DFT results

* WC (tungsten carbide) (P-6m2), freestanding 1.77-nm-thick (10-10)-oriented thin film, 14 atomic layers, unlike faces with the top one C-terminated, 300 K, current along [0001], by projection on atomic spheres: r²SCAN (remark: magnetic here, unlike the bulk, perhaps spuriously; functionals differ widely on its moments; another spin state competes) layer-resolved ballistic conductance fraction (layer 7 from the top, C plane) 0.9 %, layer-resolved ballistic conductance fraction (layer 8 from the top, W plane) 4.2 %, layer-resolved ballistic conductance fraction (layer 9 from the top, C plane) 0.7 %, layer-resolved ballistic conductance fraction (layer 10 from the top, W plane) 5.2 %, layer-resolved ballistic conductance fraction (layer 11 from the top, C plane) 1.3 %, layer-resolved ballistic conductance fraction (layer 12 from the top, W plane) 9.2 %